Calculated properties

compound & symmetry & system & method & work function [eV] \\
\hline
(011)-oriented orthorhombic MnFeAl12 surface & Amm2 & top layer Al, then 2 Al, 2 Al, Al and Mn & r2SCAN meta-GGA & 4.12 \\
(110)-oriented orthorhombic LaFe2Al8 surface & Pbam & top layer a half-occupied layer of Al, then Al & r2SCAN meta-GGA & 4.01 \\
(001)-oriented orthorhombic Ca2Zn3Si surface & Fmmm & top layer 2 Zn, then ZnSi & r2SCAN meta-GGA & 3.72 \\
(100)-oriented orthorhombic ZrPtSi surface & Pnma & top layer Zr, then Pt & r2SCAN meta-GGA & 2.76 \\
HfRuIrGa & F-43m & (111) surface, ending in Ga over Ir & r2SCAN meta-GGA & 5.22 \\
(100)-oriented cubic VW3 surface & Fm-3m & top layer 2 W, then VW & r2SCAN meta-GGA & 4.16 \\
(110)-oriented tetragonal BiCu2O4 surface & I4_1/a & top layer O, then 2 Cu & r2SCAN meta-GGA & 5.67 \\
(110)-oriented monoclinic Cu2ZnSnTe3Se surface & Cm & top layer Te, then Zn & r2SCAN+rVV10 & 5.47 \\
(101)-oriented tetragonal Mn3Ge surface & - & top layer Mn, then Ge & r2SCAN meta-GGA & 3.26 \\
Ba2Fe2N3 & Cmce & (110) surface, ending in half a plane of N over Ba & r2SCAN meta-GGA & 2.41 \\
(110)-oriented tetragonal YZn12 surface & I4/mmm & top layer 2 Zn, then 2 Zn and YZn2 & r2SCAN meta-GGA & 4.39 \\
(110)-oriented orthorhombic SrNb8O14 surface & Pbam & top layer a half-occupied layer of Sr2O2, then Nb & r2SCAN meta-GGA & 3.68 \\
(10-10)-oriented hexagonal Ti3Rh2In3 surface & P-62m & top layer In, then Rh & r2SCAN meta-GGA & 4.51 \\
(101)-oriented tetragonal GdFe2Si2 surface & I4/mmm & top layer Fe, then Si & r2SCAN meta-GGA & 4.42 \\
(001)-oriented tetragonal BaMg2Pt2 surface & I4/mmm & top layer Pt, then 2 Mg & r2SCAN meta-GGA & 4.36 \\
(011)-oriented orthorhombic CaPd3P surface & Aea2 & top layer P, then CaPd & r2SCAN meta-GGA & 3.70 \\
(001)-oriented tetragonal TaNb2Mo3 surface & P4/mmm & top layer a half-occupied layer of Nb, then Mo and Ta & r2SCAN meta-GGA & 3.53 \\
(1-10)-oriented triclinic Bi6RuO12 surface & P-1 & top layer Bi, then O & r2SCAN meta-GGA & 4.46 \\
(101)-oriented ThCr2Si2-type TbIr2Si2 surface & - & top layer a half-occupied layer of Tb, then Ir & r2SCAN meta-GGA & 3.23 \\
Eu3Cu2Zn2P4 & P-3m1 & (10-10) surface, ending in half a plane of Eu over CuZnP2 & r2SCAN meta-GGA & 1.92 \\
(110)-oriented tetragonal Mo5B2P surface & I4/mcm & top layer 2 Mo, then B & r2SCAN meta-GGA & 3.92 \\
Mg2Ga & P-62c & (10-11) surface, ending in half a plane of Mg over Mg and Ga & r2SCAN meta-GGA & 3.74 \\
(10-11)-oriented rhombohedral ZnGeAs2 surface & R3m & top layer a half-occupied layer of Zn, then As & r2SCAN meta-GGA & 4.77 \\
(10-10)-oriented rhombohedral Zr2Te3 surface & R-3 & top layer Zr2Te3, then Zr2Te3 & r2SCAN+rVV10 & 4.46 \\
(001)-oriented orthorhombic La2Au surface & Pnma & top layer La, then LaAu & r2SCAN meta-GGA & 2.58 \\
(010)-oriented orthorhombic ZrAu3 surface & Pmmn & top layer 2 Au, then ZrAu & r2SCAN meta-GGA & 4.98 \\
(110)-oriented tetragonal Nb5Mn4P4 surface & I4/m & top layer a half-occupied layer of Nb, then Nb and P & r2SCAN meta-GGA & 3.49 \\
(001)-oriented monoclinic CaP4 surface & P2_1/c & top layer a half-occupied layer of P, then P and P & r2SCAN meta-GGA & 5.26 \\
(311)-oriented cubic GdRh2 surface & Fd-3m & top layer a half-occupied layer of Rh, then Gd & r2SCAN meta-GGA & 3.75 \\
(10-13)-oriented trigonal BiPtTeO6 surface & P-31c & top layer O, then Bi, PtO2 and O & r2SCAN meta-GGA & 4.52 \\
Y4Ni6Al23 & C2/m & (20-1) surface, ending in Al over Al and Al & r2SCAN meta-GGA & 4.29 \\
(112)-oriented tetragonal LaNiSi surface & I4_1md & top layer Ni, then La & r2SCAN meta-GGA & 3.22 \\